Simulation summary

r2SCAN meta-GGA gives orthorhombic TaMo<sub>3</sub> in No. 65 a per-atom electron population of the occupied Ta(5d) states of 3.9, an occupied Ta 5d band centre relative to E<sub>F</sub> of -2.42 eV, a per-atom electron population of the occupied Mo(4d) states of 5.2 and an occupied Mo 4d band centre relative to E<sub>F</sub> of -2.55 eV. r²SCAN+rVV10 predicts that orthorhombic rubidium guanidinate in No. 62 has a per-atom electron population of the occupied Rb(4p) states of 6.0, a VBM-referenced center of mass of the occupied Rb 4p partial DOS of -10.32 eV, a per-atom electron population of the occupied C(2p) states of 1.8, a VBM-referenced center of mass of the occupied C 2p partial DOS of -5.84 eV, a per-atom electron population of the occupied N(2p) states of 4.2 and a VBM-referenced center of mass of the occupied N 2p partial DOS of -3.85 eV. r²SCAN+rVV10 predicts that monoclinic C<sub>6</sub>H<sub>4</sub>CsNO<sub>3</sub> in No. 14 has a per-atom electron population of the occupied N(2p) states of 3.7, a VBM-referenced center of mass of the occupied N 2p partial DOS of -6.32 eV, a per-atom electron population of the occupied H(1s) states of 0.7 and a VBM-referenced center of mass of the occupied H 1s partial DOS of -6.41 eV. r2SCAN meta-GGA predicts that tetragonal Mg<sub>4</sub>PtZn<sub>3</sub> in No. 123 has a per-atom electron population of the occupied Pt(5d) states of 9.5, an occupied Pt 5d band centre relative to E<sub>F</sub> of -3.46 eV, a per-atom electron population of the occupied Zn(3d) states of 10 and an occupied Zn 3d band centre relative to E<sub>F</sub> of -7.68 eV. r2SCAN meta-GGA gives cubic Ti<sub>4</sub>CN<sub>3</sub> in No. 221 a per-atom electron population of the occupied Ti(3d) states of 2.5, an occupied Ti 3d band centre relative to E<sub>F</sub> of -4.04 eV, a per-atom electron population of the occupied C(2p) states of 3.4, an occupied C 2p band centre relative to E<sub>F</sub> of -3.97 eV, a per-atom electron population of the occupied N(2p) states of 4.2 and an occupied N 2p band centre relative to E<sub>F</sub> of -5.38 eV. r²SCAN+U+rVV10 gives Cs3VBr7 in P4/mbm a per-atom electron population of the occupied Cs(5p) states of 6.0, a VBM-referenced center of mass of the occupied Cs 5p partial DOS of -6.73 eV, a per-atom electron population of the occupied V(3d) states of 3.4, a VBM-referenced center of mass of the occupied V 3d partial DOS of -2.50 eV, a per-atom electron population of the occupied Br(4p) states of 5.5 and a VBM-referenced center of mass of the occupied Br 4p partial DOS of -1.45 eV. r2SCAN meta-GGA gives rhombohedral Ba<sub>2</sub>BiNbO<sub>6</sub> in No. 148 a per-atom electron population of the occupied Nb(4d) states of 2.6, a VBM-referenced center of mass of the occupied Nb 4d partial DOS of -4.42 eV, a per-atom electron population of the occupied O(2p) states of 5.1 and a VBM-referenced center of mass of the occupied O 2p partial DOS of -2.95 eV. r2SCAN meta-GGA predicts that trigonal Mg<sub>7</sub>In<sub>2</sub>Ga in No. 156 has a per-atom electron population of the occupied Ga(4p) states of 3.9 and an occupied Ga 4p band centre relative to E<sub>F</sub> of -2.32 eV. r2SCAN meta-GGA gives Sr2PdCu2 in C2/m a per-atom electron population of the occupied Pd(4d) states of 9.7, an occupied Pd 4d band centre relative to E<sub>F</sub> of -2.85 eV, a per-atom electron population of the occupied Cu(3d) states of 9.9 and an occupied Cu 3d band centre relative to E<sub>F</sub> of -2.73 eV. r²SCAN+rVV10 predicts that triclinic C<sub>22</sub>H<sub>20</sub>N<sub>6</sub>NiS<sub>4</sub> in No. 2 has a per-atom electron population of the occupied Ni(3d) states of 8.7, a VBM-referenced center of mass of the occupied Ni 3d partial DOS of -1.93 eV, a per-atom electron population of the occupied C(2p) states of 2.5, a VBM-referenced center of mass of the occupied C 2p partial DOS of -6.36 eV, a per-atom electron population of the occupied N(2p) states of 3.2 and a VBM-referenced center of mass of the occupied N 2p partial DOS of -5.37 eV. r²SCAN+U gives triclinic Na<sub>4</sub>CoO<sub>4</sub> in No. 2 a per-atom electron population of the occupied Co(3d) states of 6.7, a VBM-referenced center of mass of the occupied Co 3d partial DOS of -4.94 eV, a per-atom electron population of the occupied O(2p) states of 5.2 and a VBM-referenced center of mass of the occupied O 2p partial DOS of -1.70 eV. r²SCAN+rVV10 gives triclinic Y<sub>3</sub>CBr<sub>5</sub> in No. 2 a per-atom electron population of the occupied Y(4d) states of 1.8, a VBM-referenced center of mass of the occupied Y 4d partial DOS of -4.02 eV, a per-atom electron population of the occupied C(2p) states of 3.2, a VBM-referenced center of mass of the occupied C 2p partial DOS of -4.57 eV, a per-atom electron population of the occupied Br(4p) states of 5.4 and a VBM-referenced center of mass of the occupied Br 4p partial DOS of -5.35 eV. r²SCAN+rVV10 gives monoclinic BiSb<sub>3</sub>Te<sub>3</sub>S<sub>3</sub> in No. 8 a per-atom electron population of the occupied Bi(6s) states of 2.0, a VBM-referenced center of mass of the occupied Bi 6s partial DOS of -10.79 eV, a per-atom electron population of the occupied Bi(6p) states of 2.5, a per-atom electron population of the occupied Sb(5s) states of 1.9, a VBM-referenced center of mass of the occupied Sb 5s partial DOS of -8.83 eV and a per-atom electron population of the occupied Sb(5p) states of 2.5. r2SCAN meta-GGA predicts that tetragonal CaHf<sub>4</sub>Ir<sub>5</sub> in No. 123 has a per-atom electron population of the occupied Hf(5d) states of 2.9, an occupied Hf 5d band centre relative to E<sub>F</sub> of -3.79 eV, a per-atom electron population of the occupied Ir(5d) states of 8.0 and an occupied Ir 5d band centre relative to E<sub>F</sub> of -3.35 eV. r2SCAN meta-GGA predicts that AgAu2Bi in P4/mmm has a per-atom electron population of the occupied Bi(6p) states of 3.4 and an occupied Bi 6p band centre relative to E<sub>F</sub> of -3.87 eV. r²SCAN+rVV10 gives monoclinic gallium bismuthide in No. 12 a per-atom electron population of the occupied Ga(4s) states of 1.3, an occupied Ga 4s band centre relative to E<sub>F</sub> of -5.49 eV, a per-atom electron population of the occupied Ga(4p) states of 1.8, a per-atom electron population of the occupied Bi(6s) states of 1.8, an occupied Bi 6s band centre relative to E<sub>F</sub> of -10.78 eV and a per-atom electron population of the occupied Bi(6p) states of 3.0. r2SCAN meta-GGA predicts that orthorhombic barium yttrium oxide in No. 62 has a per-atom electron population of the occupied Ba(5p) states of 5.9, a VBM-referenced center of mass of the occupied Ba 5p partial DOS of -10.61 eV, a per-atom electron population of the occupied Y(4d) states of 1.2, a VBM-referenced center of mass of the occupied Y 4d partial DOS of -1.82 eV, a per-atom electron population of the occupied O(2p) states of 5.1 and a VBM-referenced center of mass of the occupied O 2p partial DOS of -1.25 eV. r2SCAN meta-GGA predicts that FrPbSn in P4/nmm has a per-atom electron population of the occupied Pb(6s) states of 1.7, an occupied Pb 6s band centre relative to E<sub>F</sub> of -8.48 eV, a per-atom electron population of the occupied Pb(6p) states of 2.4, an occupied Pb 6p band centre relative to E<sub>F</sub> of -2.73 eV, a per-atom electron population of the occupied Sn(5s) states of 1.6 and an occupied Sn 5s band centre relative to E<sub>F</sub> of -6.78 eV. r2SCAN meta-GGA gives hexagonal Hf<sub>4</sub>C<sub>2</sub>PS in No. 187 a per-atom electron population of the occupied S(3p) states of 4.6 and an occupied S 3p band centre relative to E<sub>F</sub> of -5.39 eV. r2SCAN meta-GGA gives monoclinic Mg<sub>17</sub>InAl<sub>11</sub> in No. 8 a per-atom electron population of the occupied In(5s) states of 1.4, an occupied In 5s band centre relative to E<sub>F</sub> of -6.08 eV, a per-atom electron population of the occupied In(5p) states of 3.2, an occupied In 5p band centre relative to E<sub>F</sub> of -3.26 eV, a per-atom electron population of the occupied Al(3p) states of 3.0 and an occupied Al 3p band centre relative to E<sub>F</sub> of -3.22 eV. r²SCAN+rVV10 predicts that CsK2VBr8 in P2/m has a per-atom electron population of the occupied Cs(5p) states of 6.0, an occupied Cs 5p band centre relative to E<sub>F</sub> of -7.41 eV, a per-atom electron population of the occupied K(3p) states of 6.0, an occupied K 3p band centre relative to E<sub>F</sub> of -12.75 eV, a per-atom electron population of the occupied V(3d) states of 3.5 and an occupied V 3d band centre relative to E<sub>F</sub> of -2.69 eV. r2SCAN meta-GGA predicts that Li2CuSn in F-43m has a per-atom electron population of the occupied Cu(3d) states of 9.8, an occupied Cu 3d band centre relative to E<sub>F</sub> of -3.00 eV, a per-atom electron population of the occupied Sn(5s) states of 1.5, an occupied Sn 5s band centre relative to E<sub>F</sub> of -7.58 eV, a per-atom electron population of the occupied Sn(5p) states of 3.8 and an occupied Sn 5p band centre relative to E<sub>F</sub> of -2.43 eV. r2SCAN meta-GGA predicts that tetragonal TiIr<sub>5</sub>Ga<sub>4</sub> in No. 123 has a per-atom electron population of the occupied Ga(4p) states of 2.2 and an occupied Ga 4p band centre relative to E<sub>F</sub> of -5.52 eV. r2SCAN meta-GGA predicts that orthorhombic Y<sub>3</sub>Rh<sub>4</sub>In<sub>4</sub> in No. 71 has a per-atom electron population of the occupied In(5p) states of 2.1 and an occupied In 5p band centre relative to E<sub>F</sub> of -3.02 eV.